Simulation summary

r2SCAN+rVV10 with HSE06 band edges run on Im-3m V(110) on F-43m InP(110) (remark: this method failed a lab check: a barrier's change between two metals on one substrate) finished: electron barrier = 0.0869 eV, hole barrier = 1.30 eV
r2SCAN+rVV10 with HSE06 band edges run on Fm-3m Au(110) on F-43m GaAs(110) (remark: this method failed a lab check: a barrier's change between two metals on one substrate) finished: electron barrier = 0.798 eV, hole barrier = 0.508 eV [observed: Au on GaAs: Schottky barrier for electrons 0.92 eV (as-deposited), Schottky barrier for holes 0.48 eV (300 K, p-type, vacuum-cleaved surface, capacitance-voltage)]